Calculated properties

## reaction SiOC(CH3)(CHC(CH3)(O))* → acac* + Si* on Si-terminated CoSi2(111), acac: acetylacetonate
rev-vdW-DF2 results
remark: not checked against measurements
energy change of the surface reaction, each species adsorbed on its own: 0.23 eV

## monoclinic InGaZnO4 (indium gallium zinc oxide) [P2/m, no. 10], point defect Ag_Ga, with its cations ordered, net spin 1 μB at charge -1 and 0 μB at charge -2
HSE06 + one-dimensional multiphonon theory results
remark: from an extrapolated curve; other routes probably dominate; depends on where the coupling is taken; such values missed their lab check badly, and real capture can be far faster
hole capture cross-section σ_p at 300 K via direct multiphonon emission, defect charge q = -2 before capture: 4.1e-19 cm²
hole capture cross-section σ_p at 150 K via direct multiphonon emission, defect charge q = -2 before capture: 2.7e-20 cm²
hole capture cross-section σ_p at 450 K via direct multiphonon emission, defect charge q = -2 before capture: 4.4e-18 cm²
nonradiative hole capture coefficient at 300 K, direct multiphonon emission, for a centre initially in charge state -2: 3.4e-12 cm³/s
thermal activation energy of σ_p near 300 K, hole capture by the defect in charge state -2: 0.14 eV